compound, space group, theory, modulus of rigidity [GPa], modulus of elasticity [GPa]
BaMgI4, No. 88, r2SCAN+rVV10, 8, 21
Ra2OsO6, No. 58, r²SCAN, 34, 89
SrPdO3, No. 61, r²SCAN, 43, 110
Ba3TiO5, No. 140, GGA-PBEsol, 38, 98
Ti3TaC4, No. 139, r²SCAN, 216, 518
Mg2ZnBeSe4, No. 82, r²SCAN, 26, 68
Ba2PbTiO6, No. 166, r²SCAN, 90, 226
LaZnSbO, P4/nmm, r2SCAN+rVV10, 29, 76
VS2, No. 119, r²SCAN, 27, 68
ScSiSe, P4/nmm, r2SCAN+rVV10, 56, 139
InGaTe2, C2/c, r2SCAN+rVV10, 14, 35
TiAl2Ge, Pmma, r²SCAN, 57, 146
Pd2PtB, No. 62, r²SCAN, 36, 102
SrCaBiTaO6, R3, r²SCAN, 48, 122
ScAgAl3, No. 65, r²SCAN, 36, 95
KW3Te3, No. 62, r2SCAN+rVV10, 12, 33
ScGa2As2Te2, No. 164, r2SCAN+rVV10, 15, 40
CeCmO4, P4/mmm, r²SCAN, 68, 181
YFe3Si2, P6/mmm, r²SCAN, 88, 218
K2S2, No. 189, r2SCAN+rVV10, 11, 28
La2CeYTi2O10, No. 6, r²SCAN, 56, 147
Li2Sc3Zr5N9, No. 10, r²SCAN, 157, 375
LiGdHg7Zn7Se8S8, No. 8, r2SCAN+rVV10, 16, 45
LaYGe2, No. 31, GGA-PBEsol, 51, 126